Calculated properties

vdW-DF3-opt2 predicts that a neutral Ti-on-Zr antisite in ordered Hf0.25Zr0.5Ti0.25O2 (space group #12) (36-site supercell) has a computed widest gap near the Fermi level of 2.655 eV and a computed gap between filled and empty levels of 2.655 eV.
In the lab, undoped GaP (sphalerite, F-43m) shows a band gap of 2.24 eV (298 K). DFT-HSE06 gives Re substituting for Ga in zinc-blende GaP (space group F-43m) (1 in 16) a computed widest gap near the Fermi level of 1.451 eV and a computed gap between filled and empty levels of 1.451 eV.
mBJ gives GeSiC3 (space group #166) a computed widest gap near the Fermi level of 0.897 eV and a computed gap between filled and empty levels of 0.897 eV.
DFT-HSE06 predicts that a Hf substitutional on Y in CsYZnTe3 (space group #63) (1 in every 6 substituted) has a computed widest gap near the Fermi level of 1.422 eV, a computed gap between filled and empty levels of 0.571 eV, a net spin moment of the cell of 1 μB and a largest spin moment on one atom of 0.630 μB.
M05-2X predicts that ordered Ba0.75Ca0.25F2 (space group #139) has a computed widest gap near the Fermi level of 11.73 eV and a computed gap between filled and empty levels of 11.73 eV.
In experiments on undoped SrHfO3 (cubic perovskite, Pm-3m), the band gap is 6.1 eV. evGW0@r2SCAN gives a Pt substitutional on Hf in tetragonal SrHfO3 (space group #140) (Pt doping level: 25%) a computed widest gap near the Fermi level of 4.149 eV and a computed gap between filled and empty levels of 4.149 eV.
DFT-HSE06 gives a neutral Tl vacancy defect in TlBi2Cl7 (space group #2) (40-site supercell) a computed widest gap near the Fermi level of 2.507 eV, a computed gap between filled and empty levels of 1.046 eV, a net spin moment of the cell of 1 μB and a largest spin moment on one atom of 0.305 μB.
Measurements on undoped TaNO (P21/c) find a band gap of 2.5 eV (approximate value). GW (G0W0@r2SCAN) gives a Pt substitutional on Ta in β-TaNO (1 in every 8 substituted) a computed widest gap near the Fermi level of 1.231 eV and a computed gap between filled and empty levels of 1.231 eV.